First-principles data

orthorhombic Zr4Sn in #74, Y atom occupying a Zr lattice site (11-fold site), 6.25% Y substitution
functional: LDA
electronic density of states near the Fermi level (within about 0.4 eV): 1.168 states/eV per atom

tetragonal TaNb2W5 in #139, neutral vacant Nb site, 32-atom simulation cell
functional: PBEsol
electronic density of states near the Fermi level (within about 0.4 eV): 0.626 states/eV per atom

tetragonal CaZnPtGe2 in #119
functional: OFR2
electronic density of states near the Fermi level (within about 0.4 eV): 0.335 states/eV per atom

Hf3NbAl8 in R3m, neutral Hf vacancy (next to 12 Al and 4 Hf), 48-atom cell
functional: PBEsol
electronic density of states near the Fermi level (within about 0.4 eV): 0.429 states/eV per atom